Calculated properties

When a sheet of ReVSe₂S₂ (+1% in-plane uniaxial strain perpendicular to the shortest lattice vector, other dimensions fixed) is calculated with DFT-PBEsol (remark: doubtful), the electron affinity is 4.43 eV.
When a sheet of In4TeSeS2 (-1% uniaxial strain in its plane, at right angles to a shortest lattice vector) is calculated with DFT (r2SCAN) (remark: doubtful), the electron affinity is 4.31 eV.
When a sheet of ordered ZrSe₁.₅S₁.₅ (biaxial strain ε∥ = +2%) is calculated with DFT-PBE (remark: doubtful), the electron affinity is 4.63 eV.
We ran DFT-PBEsol on a sheet of Zn₂PI (constrained to the Zn₂PBr lattice) (remark: doubtful) and found that its electron affinity is 2.57 eV.
When a sheet of CrPCl (+1% in-plane uniaxial strain perpendicular to the shortest lattice vector) is calculated with DFT-PBEsol (remark: doubtful), the electron affinity is 5.39 eV.
When a sheet of As4Se3S3 is calculated with DFT-PBE (remark: doubtful), the electron affinity is 3.69 eV.
When a sheet of antimony telluride (Sb₂Te₃) (biaxial strain ε∥ = +1.5%) is calculated with DFT-PBE, the electron affinity is 4.56 eV.
We ran DFT (LDA) on a sheet of CuLiBr₂ and found that its electron affinity is 3.20 eV.
We ran HSE06@PBE on a sheet of Bi2Te3 (+2% uniaxial strain along a shortest lattice vector) and found that its electron affinity is 4.30 eV.
We ran DFT-PBEsol on a sheet of Ga2TeSe (remark: doubtful) and found that its electron affinity is 3.84 eV.
When a sheet of HfS2 is calculated with rev-vdW-DF2, the electron affinity is 5.27 eV.
We ran rev-vdW-DF2 on a sheet of Bi4SeS5 (remark: doubtful) and found that its electron affinity is 5.49 eV.
When a sheet of GaGe₂SbS₅ is calculated with SCAN (remark: doubtful), the electron affinity is 4.44 eV.
We ran DFT-PBEsol on a sheet of Ba₃ICl₅ (constrained to the Pb₃ICl₅ lattice) (remark: doubtful) and found that its electron affinity is 3.24 eV.
When a sheet of BiSbSeTe₂ (+1.6% in-plane uniaxial strain perpendicular to the shortest lattice vector) is calculated with RPBE+D3 (remark: doubtful), the electron affinity is 4.49 eV.
When a sheet of Bi3SbTe6 (-1.2% uniaxial strain along a shortest lattice vector) is calculated with DFT-PBE, the electron affinity is 4.40 eV.
When a sheet of molybdenum ditelluride (MoTe₂) (-1.6% in-plane uniaxial strain perpendicular to the shortest lattice vector) is calculated with DFT-PBEsol, the electron affinity is 3.71 eV.
We ran LAK on a sheet of bismuth oxyiodide (BiOI) (+3% uniaxial strain along the shortest lattice vector, other dimensions fixed) and found that its electron affinity is 4.52 eV.
When a sheet of BO₂N (-0.5% in-plane uniaxial strain perpendicular to the shortest lattice vector) is calculated with rev-vdW-DF2 (remark: doubtful), the electron affinity is 7.49 eV.
We ran DFT-PBEsol on a sheet of PtNiO₄ (biaxial strain ε∥ = +4%) and found that its electron affinity is 6.72 eV.
We ran DFT-PBE on a sheet of GaLiSSe (constrained to the InGaSSe lattice) (remark: doubtful) and found that its electron affinity is 5.61 eV.
When a sheet of Ga4TeSeS2 (+4% biaxial strain in its plane) is calculated with DFT (r2SCAN) (remark: doubtful), the electron affinity is 4.60 eV.
When a sheet of titanium dioxide (TiO₂) is calculated with DFT-PBE, the electron affinity is 5.43 eV.
We ran DFT-PBE on a sheet of PdPtSe₂S₂ (biaxial strain ε∥ = +0.8%) (remark: doubtful: the cell may not be fully relaxed) and found that its electron affinity is 4.38 eV.